Simulation summary

WMoSSe$_3$, neutral vacant Se site (site 1 of 3) in a sheet, 36-atom cell
functional: HSE
remark: doubtful
conduction band minimum below the vacuum level: 4.36 eV

In3GaSe3S (Pmc21), sheet, 2 layers
functional: vdW-DF2
conduction band minimum below the vacuum level: 4.86 eV

Ge3O4, (010) film, about 12 Å thick, with S for the outermost O
functional: HSE
conduction band minimum below the vacuum level: 3.78 eV

Mo$_2$S$_3$Te (P2/m), free-standing 2D crystal, 2 layers
functional: rVV10
conduction band minimum below the vacuum level: 3.86 eV

In$_4$GaAs$_4$Sb (Imm2), (1 0 0) face, 8.6 Å film
functional: AM05
conduction band minimum below the vacuum level: 3.80 eV

BaAgInP$_2$ (C2/m), (1 1 0) face, 8.1 Å film
functional: r2SCAN+D4
conduction band minimum below the vacuum level: 2.42 eV

GaAlB$_2$P$_4$ (Cm), (0 1 0) face, 8.7 Å film
functional: BEEF-vdW
conduction band minimum below the vacuum level: 4.83 eV

Ga$_2$SiS (I$\bar{4}$2d), (1 1 0) face, 7.8 Å film
functional: GGA-PBEsol
conduction band minimum below the vacuum level: 4.17 eV

NaNiO$_2$ (Pmmn), (1 0 0) face, 11.2 Å film
functional: HSE
remark: doubtful
conduction band minimum below the vacuum level: 3.41 eV

Cu$_2$CdGeS$_3$Te (Cm), (0 1 0) face, 4.0 Å film
functional: HSE
conduction band minimum below the vacuum level: 3.86 eV

In$_2$GaAl$_2$Sb$_5$ (I$\bar{4}$m2), (1 0 0) face, 8.9 Å film
functional: r²SCAN
conduction band minimum below the vacuum level: 3.99 eV

BaSn$_5$Te$_6$ (C2/m), (0 1 0) face, 20.4 Å film
functional: HSE
conduction band minimum below the vacuum level: 4.32 eV

AcFI$_2$, free-standing 2D crystal
functional: GGA-PBEsol
conduction band minimum below the vacuum level: 3.31 eV

Pb2CdSTe2 (P-3m1), (11-20) surface, 4.3 Å film
functional: EV93
conduction band minimum below the vacuum level: 3.11 eV

Al2S3, Zn substituting for Al (6-fold site) in a sheet, 1 in 8
functional: EV93
remark: doubtful
conduction band minimum below the vacuum level: 6.18 eV

CdHg$_2$SSe$_2$ (Cmc2$_1$), (1 0 0) face, 19.2 Å film
functional: r²SCAN
conduction band minimum below the vacuum level: 5.02 eV